Simulation summary

formula  symmetry  system  method  remark  result  observed
CaGe4O9  C2, no. 5  (010)-plane biaxial strain: +1%  HSE06  -  calculated direct gap Eg,dir 5.111 eV  -
NiLa3O  Pm-3m, no. 221  -  HSE06  -  V/N 24.3 Å3/atom  -
Sc5Al2N7  R-3m, no. 166  (0001)-plane biaxial strain: +0.5%  HSE06  -  calculated direct gap Eg,dir 2.487 eV  -
SrCaPbSnO6  Pc, no. 7  -  r²SCAN  -  formation energy per atom -2.20 eV per atom  -
Ti2Mo2C3  C2/m, no. 12  -  optB86b-vdW  doubtful: it includes the strain energy of another functional's geometry  formation energy per atom -0.64 eV per atom  -
Zr3Au  P4/mmm  on the lattice of Nb3Au  HSE06  -  density of electronic states g(E) within roughly 0.2 eV on either side of the Fermi level 0.908 states/eV per atom; average band velocity magnitude at EF 4.640 10⁵ m/s  -
Cd2HgZnS4  P3m1, no. 156  -  r²SCAN  -  a-axis length 4.065 angstrom; lattice parameter c 13.43 angstrom; ρ 5.350 g cm⁻³; mean nearest-neighbour distance 2.466 angstrom  -
BaPt2Au3  Cmmm  -  r²SCAN  -  formation energy per atom -0.57 eV per atom  -
TaAg2Cu3  P4mm, no. 99  under 8 GPa  TM  doubtful: the cell isn't fully relaxed  calculated electronic band gap 0.00 eV  -
BaSrSn2N4  I-4, no. 82  -  PBEsol  doubtful  mean high-frequency relative permittivity 6.801; static refractive index n(0) averaged over directions 2.608  -
Nb2IrPt5  I4/mmm, no. 139  [100] axis strained uniaxially by -3%  optB88-vdW  -  density of electronic states g(E) within roughly 0.2 eV on either side of the Fermi level 0.950 states/eV per atom  -
monoclinic InSe  C2/m, no. 12  under +2.25% shear between [010] and [100]  HSE06+D3(BJ)  -  calculated electronic band gap 1.37 eV  unstrained InSe (phase not stated): band gap 1.2 eV